Within hybrid DFT (HSE06), the (110) barium hexafluorozirconate surface in Cmme (outermost layer 2 F, subsurface F, from the bulk band edges) is found to have an electron affinity of 1.47 eV.

Within hybrid DFT (HSE06), the (100) calcium magnesium silicide surface in Pnma (outermost layer Ca, subsurface Mg, from the bulk band edges) is found to have an electron affinity of 1.80 eV.

The (20-1) surface of Cu2B2SeS3 in C2 (ending in S over B, from the bulk band edges) was studied in DFT (r2SCAN), where its electron affinity equals 3.73 eV.

Within r2SCAN+rVV10, the (010) surface of CdZn4Te4Se in Imm2 (ending in Te over Zn and Zn, from the bulk band edges) is found to have an electron affinity of 3.89 eV.

Within DFT (r2SCAN), the (0001) surface of Ba4HfRu3O12 in R-3m (ending in 3 O over Ba and Ru, from the bulk band edges) is found to have an electron affinity of 3.95 eV.

Within DFT (r2SCAN), the (010) KGeON surface in Pca2$_{1}$ (outermost layer K, subsurface O, from the bulk band edges) is found to have an electron affinity of -0.34 eV.

The (100) surface of Zr2WO4(PO4)2 in Pbcn (ending in O over O, O and P, from the bulk band edges) was studied in DFT (r2SCAN), where its electron affinity equals 4.30 eV.

the (111) LuBiO$_{3}$ surface in C2/c (outermost layer half a layer of O, subsurface Bi, from the bulk band edges) was studied in hybrid DFT (HSE06), where its electron affinity equals 2.07 eV.

the (110) LaSi$_{2}$P$_{6}$ surface in Cmc2$_{1}$ (outermost layer P, subsurface 2 P, from the bulk band edges) was studied in hybrid DFT (HSE06), where its electron affinity equals 3.83 eV.

the (11$\bar{2}$4) AgSbTeO$_{6}$ surface in P$\bar{3}$1c (outermost layer O, subsurface AgSbTeO$_{4}$, from the bulk band edges) was studied in DFT (r2SCAN), where its electron affinity equals 5.49 eV.

the (110) Hg$_{2}$CdSeS$_{2}$ surface in Cmc2$_{1}$ (outermost layer HgCdSeS, subsurface HgCdSeS, from the bulk band edges) was studied in hybrid DFT (HSE06), where its electron affinity equals 5.23 eV.

Within hybrid DFT (HSE06), the (11$\bar{1}$) KSi$_{2}$P$_{3}$ surface in C2/c (outermost layer Si, subsurface 2 P and 2 P, from the bulk band edges) is found to have an electron affinity of 3.67 eV.